Calculated properties

At the HSE06 level, WRu2Ni3Al4 (P4mm, No. 99) shows a calculated VBM–CBM gap of 0.0 eV.

According to HSE12s+SOC, CaIrGaSn (Cmc21) (at 0.5 GPa) has a calculated VBM–CBM gap of 0.0 eV.

At the HSE06 level, TiSn2O6 (P-31m, No. 162) shows a calculated VBM–CBM gap of 3.9 eV.

At the revM11 level, CdHg5S2Se4 (P1, No. 1) shows a calculated VBM–CBM gap of 4.4 eV.

At the PBEsol+DMFT level, RbCuF6 (R-3m, No. 166) (on the lattice of RbAgF6) shows a calculated VBM–CBM gap of 2.4 eV.

At the HSE06 level, PbTiGeO5 (C2/c) shows a calculated VBM–CBM gap of 3.2 eV.

According to HSE06, Ga2Al4P3Sb3 (P-4m2, No. 115) (P-4m2 order with 22% unlike pairs) has a calculated VBM–CBM gap of 1.1 eV.

At the HSE06 level, Mg5Hf3 (I4/mmm, No. 139) shows a calculated VBM–CBM gap of 0.0 eV.

According to r2SCAN, TaVAu4Ni2 (C222, No. 21) (on the lattice of TaVPt4Ni2) has a calculated VBM–CBM gap of 0.0 eV.

At the HSE06 level, Ta2Mn4GeSi (P4/mmm, No. 123) (remark: doubtful: it relaxed to a cell whose proportions differ from the given one's by over 8%) shows a calculated VBM–CBM gap of 0.0 eV.

According to LDA, Sr4Ca2SnGeSe8 (C2/m, No. 12) (+1.2% shear strain between [001] and [010]) has a calculated VBM–CBM gap of 1.7 eV.

According to PBEsol, Sc2HfNiCu2Al3 (Cm, No. 8) has a calculated VBM–CBM gap of 0.0 eV.